With PET-MAD-S 1.6 (machine-learned potential), we obtain for Ag1 B1 C4 N1 P3 in R3m (remark: doubtful: the cell and its end members may not have kept one structure) an enthalpy of mixing ΔH<sub>mix</sub> from the P-43m end members AgBC<sub>4</sub>N<sub>4</sub> and AgBC<sub>4</sub>P<sub>4</sub> of -29.25 meV/atom.